## hydroxylated monoclinic (-111) HfO2 with surface densities of 2.3 × 10¹⁴ cm⁻² terminal OH, 2.3 × 10¹⁴ cm⁻² bridging OH and 2.3 × 10¹⁴ cm⁻² H2O, F atom (bonded to Hf of the surface; accepting an H bond from O) of reacted NF3 (split into FNO (with O from the slab, with no bond to the surface) and 2 × F (on Hf)), adsorption density 0.76 nm⁻²
HSE06 ΔSCF on r2SCAN+rVV10 geometries results
remark: not checked against measurements; other products may be lower
F 1s binding energy shift relative to F bonded to N in gas-phase NF3: -5.82 eV